Relaxed structures from a DFT study of In on Si's site at the C core of the 90° Shockley partial in SiC (F-43m)

They can include metastable forms and reference structures, such as a clean host or a free molecule. Learned potentials proposed many of the starting structures, and made any amorphous part.

The defect in the dipole's cell (C288InSi287, charge -1), relaxed in r2SCAN:
576
Lattice="15.0888 -15.1411 0.0158 16.9147 15.1411 -0.0209 0 0 12.3218" pbc="T T T"
C 15.71 -12.926 0.013
Si 17.456 -12.286 0.014
C 12.052 -10.411 0.016
C 17.395 -10.398 0.009
Si 13.833 -9.779 0.014
C 8.438 -7.86 0.012
C 13.823 -7.88 0.009
Si 15.607 -7.255 0.007
C 15.644 -5.363 0.006
C 20.92 -5.39 0.003
Si 22.692 -4.798 0.018
Si 6.6 -4.689 0.012
Si 17.431 -4.736 0.003
C 22.729 -2.921 0.015
C 6.526 -2.799 0.007
C 12.195 -2.82 0
C 17.536 -2.847 0
Si 2.878 -2.196 0.011
Si 14.034 -2.196 0.002
C 2.63 -0.309 0.028
C 14.293 -0.314 0.003
Si 0.826 0.321 0
Si 6.053 0.362 0.017
C 16.278 2.209 -0.003
C 27.26 2.165 0.009
Si 18.081 2.841 -0.006
Si 29.037 2.824 0.004
Si 12.825 2.897 -0.001
C 18.155 4.731 0
C 23.548 4.688 0.026
C 12.869 4.761 0.004
Si 14.631 5.375 0.001
Si 19.952 5.354 0.005
Si 25.346 5.356 -0.001
C 9.34 7.237 -0.006
C 14.639 7.25 0.004
C 19.968 7.253 0.003
Si 11.105 7.848 0.015
Si 16.403 7.883 -0.003
Si 21.757 7.89 0.008
C 11.082 9.707 0.041
C 16.369 9.765 -0.008
C 21.733 9.792 -0.002
Si 12.833 10.342 -0.003
Si 18.13 10.406 -0.008
C 18.038 12.294 -0.017
Si 14.469 12.897 -0.013
Si 24.489 -2.342 0.148
Si 10.915 0.501 0.138
Si 23.548 2.756 0.063
C 24.977 -0.533 0.526
C 26.468 -0.593 1.101
Si 8.815 0.506 1.166
C 9.411 -2.726 1.449
C 20.031 -10.369 1.531
Si 16.505 -9.773 1.549
C 11.131 -7.869 1.548
C 16.492 -7.884 1.546
C 21.774 -7.887 1.536
Si 18.261 -7.252 1.544
Si 23.545 -7.299 1.548
C 18.291 -5.371 1.543
C 7.55 -5.288 1.549
C 12.968 -5.345 1.548
Si 20.066 -4.756 1.543
Si 9.367 -4.654 1.509
Si 14.773 -4.727 1.547
C 20.145 -2.873 1.538
C 14.879 -2.834 1.548
Si 21.921 -2.276 1.55
Si 26.942 -2.343 1.513
Si 16.697 -2.204 1.539
Si 11.339 -2.148 1.527
C 22.161 -0.385 1.489
C 16.935 -0.319 1.525
Si 18.762 0.309 1.497
Si 30.206 0.298 1.525
C 3.261 2.228 1.536
C 13.648 2.219 1.54
C 18.961 2.198 1.527
C 8.45 2.319 1.466
Si 15.427 2.849 1.539
Si 20.799 2.803 1.533
Si 4.981 2.902 1.518
Si 10.201 2.946 1.524
C 15.497 4.734 1.541
C 20.848 4.709 1.542
C 26.231 4.719 1.524
C 10.221 4.793 1.537
Si 6.696 5.399 1.507
Si 11.991 5.38 1.543
Si 17.277 5.366 1.54
C 17.293 7.255 1.54
Si 13.749 7.872 1.546
Si 19.073 7.89 1.541
C 13.717 9.744 1.546
C 19.043 9.786 1.537
Si 15.468 10.387 1.531
Si 20.822 10.432 1.537
C 15.385 12.259 1.516
Si 17.115 12.928 1.52
C 16.924 14.819 1.502
C 13.047 -12.936 1.559
Si 14.807 -12.298 1.557
C 14.74 -10.403 1.552
Si 11.132 -9.786 1.556
Si 7.544 -7.221 1.56
Si 12.932 -7.246 1.55
C 23.537 -5.456 1.554
Si 25.287 -4.844 1.618
C 3.828 -2.812 1.557
Si 5.611 -2.142 1.57
C 5.341 -0.255 1.614
C 11.757 -0.297 1.589
Si 3.483 0.342 1.565
Si 13.501 0.329 1.558
Si 26.268 2.788 1.558
Si 22.657 5.329 1.568
C 11.99 7.24 1.553
C 22.668 7.256 1.55
C 25.241 -3.011 1.699
C 24.389 2.111 1.652
Si 23.924 0.225 1.847
C 9.093 -0.274 2.894
In 27.4 0.286 2.881
Si 8.601 -2.1 3.022
C 29.496 -0.402 3.041
Si 21.341 0.267 3.016
Si 7.578 2.947 3.015
C 7.581 4.8 3.042
C 15.715 -12.929 3.093
Si 17.461 -12.289 3.095
C 12.071 -10.376 3.094
C 17.396 -10.403 3.089
Si 13.842 -9.763 3.091
Si 19.149 -9.762 3.082
C 8.44 -7.865 3.099
C 13.832 -7.869 3.088
C 19.132 -7.89 3.082
Si 20.895 -7.276 3.079
Si 10.237 -7.22 3.086
Si 15.612 -7.249 3.086
C 15.649 -5.36 3.085
C 20.903 -5.419 3.083
C 10.257 -5.292 3.073
Si 22.67 -4.848 3.088
Si 12.082 -4.698 3.088
Si 17.433 -4.734 3.083
Si 6.652 -4.632 3.095
C 22.674 -3.023 3.085
C 27.849 -2.882 3.09
C 12.165 -2.801 3.097
C 17.535 -2.847 3.08
C 6.647 -2.665 3.093
Si 2.869 -2.198 3.091
Si 14.025 -2.189 3.09
Si 19.326 -2.224 3.076
C 2.633 -0.308 3.09
C 14.296 -0.307 3.111
C 19.544 -0.336 3.055
Si 0.827 0.316 3.075
Si 10.865 0.348 3.091
Si 16.104 0.323 3.084
C 11.016 2.237 3.059
C 16.286 2.21 3.077
C 21.659 2.156 3.095
C 5.823 2.351 3.07
C 27.222 2.414 3.082
Si 18.089 2.839 3.072
Si 12.791 2.854 3.075
Si 29.024 2.864 3.072
C 12.848 4.733 3.081
C 18.161 4.733 3.077
C 23.548 4.684 3.129
Si 25.352 5.348 3.091
Si 9.344 5.398 3.072
Si 14.62 5.362 3.08
Si 19.959 5.357 3.082
C 9.34 7.249 3.08
C 14.631 7.241 3.083
C 19.979 7.264 3.08
Si 11.11 7.848 3.098
Si 16.399 7.88 3.08
Si 21.773 7.907 3.086
C 11.092 9.698 3.123
C 16.364 9.763 3.076
C 21.764 9.832 3.077
Si 12.827 10.374 3.087
Si 18.125 10.406 3.075
C 18.03 12.293 3.067
Si 14.5 12.899 3.06
Si 6.016 0.501 3.217
Si 23.542 2.751 3.188
Si 24.361 -2.352 3.263
C 23.848 -0.514 3.732
Si 8.107 0.512 4.251
C 22.303 -0.504 4.4
C 8.439 2.321 4.55
C 13.037 -12.937 4.627
Si 14.803 -12.302 4.632
C 14.738 -10.405 4.632
C 20.03 -10.365 4.631
Si 11.149 -9.764 4.634
Si 16.504 -9.774 4.63
C 11.141 -7.856 4.627
C 16.49 -7.886 4.627
C 21.778 -7.884 4.62
Si 18.26 -7.255 4.623
Si 23.547 -7.287 4.635
Si 7.543 -7.221 4.64
Si 12.937 -7.24 4.627
C 18.288 -5.376 4.623
C 23.542 -5.436 4.642
C 7.549 -5.291 4.635
C 12.973 -5.344 4.624
Si 20.062 -4.768 4.621
Si 9.364 -4.656 4.625
Si 14.776 -4.727 4.624
C 20.135 -2.895 4.619
C 3.81 -2.831 4.626
C 14.885 -2.839 4.624
C 9.403 -2.729 4.621
Si 21.909 -2.33 4.607
Si 26.953 -2.27 4.648
Si 16.698 -2.204 4.62
Si 5.576 -2.143 4.63
C 16.937 -0.319 4.619
Si 13.437 0.34 4.647
Si 18.74 0.314 4.6
Si 30.192 0.298 4.584
C 3.254 2.228 4.625
C 13.637 2.221 4.62
C 18.949 2.204 4.615
Si 15.424 2.845 4.616
Si 20.778 2.819 4.619
Si 4.977 2.909 4.622
Si 10.195 2.901 4.597
Si 26.333 2.857 4.648
C 15.495 4.732 4.619
C 20.84 4.721 4.626
C 10.217 4.765 4.607
C 26.266 4.759 4.645
Si 22.65 5.342 4.649
Si 6.699 5.398 4.593
Si 11.985 5.37 4.624
Si 17.277 5.363 4.618
C 11.988 7.233 4.635
C 17.292 7.252 4.619
C 22.665 7.263 4.631
Si 13.748 7.869 4.623
Si 19.071 7.886 4.62
C 13.717 9.741 4.623
C 19.039 9.779 4.615
Si 15.468 10.389 4.62
Si 20.816 10.423 4.616
C 15.383 12.264 4.614
Si 17.117 12.929 4.611
C 16.93 14.822 4.612
Si 25.3 -4.831 4.679
C 25.272 -2.99 4.738
Si 11.296 -2.151 4.652
C 26.678 -0.447 4.703
C 5.167 -0.281 4.684
C 11.576 -0.267 4.694
Si 3.421 0.334 4.651
C 24.56 2.144 4.748
Si 24.989 0.241 4.985
C 7.828 -0.281 5.962
Si 21.511 0.259 6.042
Si 19.336 -2.222 6.15
Si 8.32 -2.134 6.095
C 19.628 -0.339 6.099
C 29.369 -0.343 6.138
Si 27.56 0.255 6.109
C 21.688 2.159 6.136
C 5.875 2.257 6.146
Si 7.588 2.934 6.102
C 7.58 4.788 6.127
Si 9.345 5.385 6.146
Si 14.472 12.903 6.144
C 15.712 -12.925 6.177
Si 17.457 -12.285 6.176
C 12.053 -10.409 6.174
C 17.396 -10.397 6.171
Si 13.835 -9.778 6.172
Si 19.148 -9.743 6.164
C 8.438 -7.859 6.186
C 13.824 -7.879 6.169
C 19.138 -7.87 6.164
Si 15.608 -7.254 6.167
Si 20.907 -7.256 6.16
Si 10.24 -7.23 6.168
C 15.645 -5.362 6.166
C 20.927 -5.384 6.165
C 10.272 -5.318 6.154
Si 22.701 -4.788 6.18
Si 6.6 -4.689 6.174
Si 12.09 -4.711 6.164
Si 17.432 -4.735 6.163
C 22.75 -2.904 6.183
C 27.85 -2.93 6.175
C 6.526 -2.799 6.169
C 12.195 -2.819 6.162
C 17.537 -2.846 6.16
Si 2.878 -2.196 6.178
Si 14.033 -2.196 6.163
C 2.632 -0.308 6.204
C 14.293 -0.313 6.163
Si 0.829 0.321 6.179
Si 16.092 0.322 6.151
Si 6.052 0.362 6.179
C 16.278 2.21 6.157
C 27.264 2.166 6.172
C 11.073 2.346 6.153
Si 18.081 2.841 6.153
Si 23.547 2.759 6.226
Si 29.04 2.827 6.157
Si 12.825 2.898 6.159
C 18.155 4.731 6.16
C 23.547 4.691 6.192
C 12.869 4.762 6.164
Si 14.631 5.377 6.161
Si 19.952 5.354 6.165
Si 25.346 5.356 6.175
C 9.341 7.238 6.156
C 14.638 7.252 6.163
C 19.968 7.253 6.163
Si 11.106 7.849 6.177
Si 16.403 7.884 6.161
Si 21.757 7.89 6.169
C 11.083 9.707 6.204
C 16.369 9.765 6.16
C 21.732 9.792 6.159
Si 12.831 10.352 6.167
Si 18.13 10.407 6.157
C 18.038 12.294 6.153
Si 24.523 -2.326 6.332
Si 10.915 0.501 6.299
C 25.034 -0.506 6.809
Si 8.815 0.506 7.327
C 26.577 -0.491 7.511
C 9.411 -2.727 7.611
C 22.154 -0.382 7.644
C 8.45 2.319 7.627
C 13.053 -12.935 7.714
Si 14.812 -12.297 7.715
C 14.737 -10.405 7.713
C 20.032 -10.367 7.692
Si 11.129 -9.802 7.715
Si 16.504 -9.773 7.71
C 11.129 -7.881 7.71
C 16.491 -7.885 7.707
C 21.776 -7.884 7.697
Si 12.929 -7.252 7.71
Si 18.261 -7.252 7.705
Si 23.548 -7.296 7.708
Si 7.542 -7.219 7.725
C 23.543 -5.45 7.716
C 18.291 -5.371 7.704
C 7.549 -5.287 7.712
C 12.966 -5.349 7.709
Si 20.066 -4.755 7.704
Si 9.367 -4.655 7.671
Si 14.771 -4.729 7.707
C 20.145 -2.872 7.698
C 3.829 -2.813 7.72
C 14.877 -2.836 7.708
Si 21.92 -2.273 7.709
Si 26.965 -2.329 7.718
Si 16.695 -2.205 7.698
Si 5.612 -2.141 7.732
Si 11.338 -2.149 7.688
C 16.933 -0.319 7.685
Si 3.487 0.344 7.731
Si 13.501 0.328 7.719
Si 18.759 0.309 7.656
Si 30.175 0.308 7.679
C 3.263 2.229 7.698
C 13.648 2.218 7.7
C 18.959 2.198 7.687
Si 26.268 2.732 7.713
Si 15.427 2.848 7.7
Si 20.796 2.803 7.692
Si 4.983 2.904 7.679
Si 10.201 2.946 7.685
C 15.497 4.733 7.701
C 20.845 4.71 7.704
C 26.239 4.678 7.704
C 10.221 4.793 7.698
Si 22.653 5.332 7.729
Si 6.697 5.401 7.668
Si 11.991 5.379 7.704
Si 17.277 5.365 7.701
C 11.991 7.238 7.715
C 17.293 7.254 7.702
C 22.666 7.258 7.712
Si 13.751 7.869 7.706
Si 19.073 7.889 7.702
C 13.718 9.741 7.709
C 19.044 9.785 7.699
Si 15.465 10.392 7.698
Si 20.822 10.432 7.699
C 15.374 12.276 7.689
Si 17.111 12.928 7.688
C 16.895 14.82 7.687
Si 25.295 -4.844 7.782
C 5.343 -0.255 7.778
C 11.758 -0.298 7.75
C 24.377 2.112 7.819
C 25.264 -3.006 7.873
Si 23.9 0.232 8.042
C 9.094 -0.274 9.054
Si 27.388 0.265 9.112
C 17.395 -10.403 9.25
Si 19.149 -9.762 9.243
C 13.822 -7.886 9.249
C 19.131 -7.89 9.243
Si 15.606 -7.257 9.247
Si 20.895 -7.276 9.24
Si 10.235 -7.227 9.247
C 15.644 -5.367 9.245
C 20.902 -5.42 9.243
C 10.256 -5.297 9.233
Si 22.669 -4.849 9.248
Si 12.08 -4.702 9.249
Si 17.43 -4.737 9.243
C 22.671 -3.024 9.244
C 17.531 -2.85 9.239
Si 19.321 -2.226 9.235
Si 8.602 -2.1 9.183
C 19.538 -0.338 9.215
C 29.277 -0.338 9.178
Si 0.822 0.321 9.238
Si 16.104 0.322 9.245
Si 21.332 0.266 9.176
C 11.016 2.237 9.22
C 16.285 2.209 9.238
C 27.24 2.169 9.227
C 5.824 2.352 9.231
Si 18.088 2.838 9.233
Si 29.03 2.817 9.226
Si 7.579 2.947 9.176
Si 12.791 2.853 9.236
C 12.848 4.732 9.242
C 18.16 4.732 9.238
C 7.581 4.8 9.203
Si 25.35 5.334 9.25
Si 9.344 5.398 9.233
Si 14.621 5.359 9.241
Si 19.957 5.356 9.243
C 9.339 7.249 9.241
C 14.633 7.237 9.243
C 19.978 7.263 9.241
Si 16.399 7.879 9.241
Si 21.771 7.907 9.247
C 16.364 9.765 9.237
C 21.764 9.831 9.238
Si 18.126 10.405 9.236
C 18.03 12.293 9.228
Si 14.464 12.914 9.219
C 15.715 -12.927 9.255
Si 17.463 -12.287 9.257
C 12.049 -10.42 9.254
Si 13.831 -9.783 9.251
C 8.44 -7.875 9.259
Si 6.652 -4.63 9.256
C 27.849 -2.911 9.262
C 12.164 -2.803 9.257
C 6.648 -2.664 9.255
Si 2.868 -2.198 9.253
Si 14.024 -2.191 9.251
C 2.628 -0.307 9.253
C 14.296 -0.308 9.272
Si 10.866 0.348 9.252
C 21.654 2.156 9.256
Si 23.531 2.762 9.345
C 23.542 4.688 9.29
Si 11.11 7.843 9.26
C 11.093 9.692 9.287
Si 12.83 10.354 9.253
Si 24.354 -2.349 9.416
Si 6.02 0.503 9.378
C 23.819 -0.514 9.868
Si 8.109 0.512 10.412
C 22.291 -0.509 10.562
C 26.713 -0.379 10.669
Si 30.143 0.303 10.744
C 8.44 2.321 10.711
C 13.035 -12.94 10.791
Si 14.804 -12.304 10.794
C 14.732 -10.41 10.793
C 20.03 -10.364 10.792
Si 11.147 -9.781 10.795
Si 16.501 -9.777 10.79
C 11.138 -7.869 10.787
C 16.487 -7.889 10.788
C 21.777 -7.884 10.78
Si 18.257 -7.258 10.783
Si 23.547 -7.287 10.796
Si 7.541 -7.221 10.797
Si 12.934 -7.248 10.788
C 18.284 -5.379 10.783
C 23.542 -5.434 10.801
C 7.548 -5.291 10.794
C 12.971 -5.35 10.784
Si 20.058 -4.771 10.781
Si 25.301 -4.83 10.839
Si 9.364 -4.658 10.785
Si 14.774 -4.73 10.785
C 20.127 -2.898 10.777
C 3.812 -2.832 10.786
C 14.884 -2.841 10.785
C 9.403 -2.73 10.781
Si 21.898 -2.337 10.766
Si 26.957 -2.272 10.789
Si 11.295 -2.151 10.812
Si 16.697 -2.206 10.781
Si 5.577 -2.142 10.79
C 5.17 -0.281 10.842
C 16.936 -0.321 10.781
Si 3.426 0.335 10.807
Si 13.437 0.34 10.808
Si 18.739 0.313 10.763
C 3.256 2.229 10.785
C 13.637 2.22 10.781
C 18.947 2.202 10.777
Si 15.424 2.844 10.777
Si 20.776 2.817 10.781
Si 26.335 2.809 10.801
Si 4.978 2.909 10.782
Si 10.196 2.901 10.758
C 15.495 4.731 10.781
C 20.839 4.72 10.788
C 26.274 4.72 10.784
C 10.217 4.765 10.768
Si 22.647 5.343 10.81
Si 6.699 5.398 10.754
Si 11.986 5.367 10.785
Si 17.277 5.361 10.779
C 11.989 7.23 10.796
C 17.292 7.25 10.779
C 22.663 7.264 10.792
Si 13.751 7.86 10.784
Si 19.072 7.884 10.781
C 13.721 9.728 10.782
C 19.04 9.777 10.775
Si 15.464 10.392 10.775
Si 20.817 10.422 10.776
C 15.373 12.281 10.763
Si 17.111 12.929 10.765
C 16.889 14.822 10.75
C 25.272 -2.981 10.891
C 11.576 -0.268 10.855
C 24.55 2.143 10.894
Si 24.96 0.248 11.079
C 7.828 -0.281 12.122
Si 21.512 0.256 12.208
Si 27.534 0.253 12.209
Si 19.146 -9.745 12.324
C 19.135 -7.873 12.324
Si 20.904 -7.26 12.321
Si 10.24 -7.231 12.326
C 10.272 -5.319 12.312
Si 12.09 -4.711 12.324
C 27.855 -2.946 12.312
Si 19.335 -2.224 12.312
Si 8.32 -2.134 12.255
C 19.629 -0.341 12.261
C 29.346 -0.347 12.304
Si 16.093 0.322 12.312
C 21.69 2.156 12.297
C 5.875 2.256 12.307
C 11.072 2.346 12.314
Si 7.588 2.933 12.263
C 7.579 4.788 12.288
Si 9.345 5.385 12.307
